Task: estimate the r²SCAN+rVV10 result for a surface Mo atom (bonded to 10 Mo, and to Si of the adsorbate; 0.1 Å above the adsorbate-free surface's top heavy atom) beside reacted SiHCl3 (split into SiH (on Mo) and 3 × Cl (on Mo)) on adsorbate-free Mo (110) facet (θ = 0.89 nm⁻²) (remark: other products may be lower).
Answer: shortest Mo-Mo bond distance 2.69 angstrom, longest Mo–Mo bond length 3.21 angstrom and Mo–Si bond length to the adsorbate 2.75 angstrom